crystal; system; method; remark; result
bare TiN(100); "MoCl5 adsorbed on a full inhibitor layer of acetone (bound by acetone → C3H5O* + ½ H2; 3.4 per nm²), 1.78 nm² cell"; optB88-vdW//r2SCAN+rVV10; not checked against measurements; adsorption energy for molecular (undissociated) adsorption, negative if favourable -2.37 eV
bare W(110); "reaction [C4H9S]* + MoCp2H2 → H* + [C4H9S]MoH(C5H5)2 (MoCp2H2 = bis(cyclopentadienyl)dihydridomolybdenum) at a full inhibitor layer of butanethiol (bound by BuSH → C4H9S* + ½ H2; 6.1 per nm²), 1.48 nm² cell"; optB88-vdW//r2SCAN+rVV10; "not checked against measurements; from a constrained structure, not a true saddle"; "transition-state level, with the zero of energy at the separated reactants 6.26 eV; reaction barrier from the adsorbed state 6.76 eV"
bare copper(111); "tetrakis(dimethylamido)hafnium adsorbed on a full inhibitor layer of 1,3-diisopropylimidazol-2-ylidene (bound by IiPr → IiPr*; 1.3 per nm²), less one molecule per cell,, 1.48 nm² surface unit cell"; optB88-vdW//r2SCAN+rVV10; not checked against measurements; adsorption energy for molecular (undissociated) adsorption, negative if favourable -1.35 eV
a-HfO2 slab with 6.7 surface OH per nm²; "(cyclopentadienyl)tris(dimethylamido)zirconium adsorbed on a full inhibitor layer of aniline (bound by aniline + OH* → C6H6N* + H2O; 4.2 per nm²), 1.19 nm² surface unit cell"; transition-state theory on optB88-vdW//r2SCAN+rVV10; "not checked against measurements; one patch of a glass that a learned potential made; with estimated vibrations"; "Arrhenius activation energy Ea,des for desorption of the intact molecule, T = 250 °C 0.84 eV; common logarithm of k_des in s⁻¹ for the molecularly adsorbed species leaving intact at 150 °C 9.0; common logarithm of k_des in s⁻¹ for the molecularly adsorbed species leaving intact at 250 °C 10.9; common logarithm of k_des in s⁻¹ for the molecularly adsorbed species leaving intact at 350 °C 12.2"
a-SiO2 slab with 4.1 surface OH per nm²; "HfCl4 adsorbed on a full inhibitor layer of benzoic acid (bound by PhCOOH + OH* → C7H5O2* + H2O; 3.4 per nm²), 1.45 nm² surface unit cell"; rev-vdW-DF2//r2SCAN+rVV10; "not checked against measurements; one patch of a glass that a learned potential made; the slab has a lower form"; adsorption energy for molecular (undissociated) adsorption, negative if favourable -0.77 eV
bare ruthenium(0001); "reaction Hf(NMe2)4 → Hf(NMe2)3* + NMe2* (Hf(NMe2)4 = tetrakis(dimethylamido)hafnium) at a full inhibitor layer of benzenethiol (bound by PhSH → C6H5S* + ½ H2; 1.9 per nm²), supercell area 1.57 nm², p_gas = 10 Pa"; transition-state theory on rev-vdW-DF2//r2SCAN+rVV10; "not checked against measurements; an unconfirmed saddle; the inhibitors move aside, over an unknown barrier; with estimated vibrations"; lg(k/s⁻¹) for the reaction starting from the adsorbed state, 250 °C -8.7